{"compound": "Ni2AuZn(100) surface", "space_group": "Pmmn, orthorhombic", "system": "10.6 Å film", "method": "r2SCAN", "D(E) averaged from about 0.2 eV below to about 0.2 eV above E_F [states/eV per atom]": 0.983}